According to r2SCAN, MgNi4Sn (No. 216) has a modulus of elasticity in shear of 50.1 GPa, a tensile modulus of 136 GPa, a transverse contraction ratio of 0.35, a density of 7.98 g/cm³, a bulk modulus of elasticity of 153 GPa and a universal anisotropy factor AU of 0.13.
At the r2SCAN level, orthorhombic sodium tantalate (No. 62) shows a modulus of elasticity in shear of 103 GPa, a tensile modulus of 247 GPa, a transverse contraction ratio of 0.19, a density of 7.15 g/cm³, a bulk modulus of elasticity of 134 GPa and a universal anisotropy factor AU of 0.17. Experiment gives it a density of 7.119 g/cm³ (perovskite type, X-ray cell volume).
At the r2SCAN level, AgO5TeV (No. 14) shows a modulus of elasticity in shear of 18.5 GPa, a tensile modulus of 49.0 GPa, a transverse contraction ratio of 0.32, a density of 5.47 g/cm³, a bulk modulus of elasticity of 41.5 GPa and a universal anisotropy factor AU of 1.1.
At the r2SCAN level, copper hydrogen phosphate (No. 148) shows a modulus of elasticity in shear of 30.0 GPa, a tensile modulus of 73.5 GPa, a transverse contraction ratio of 0.22, a density of 3.21 g/cm³, a bulk modulus of elasticity of 42.1 GPa and a universal anisotropy factor AU of 0.58.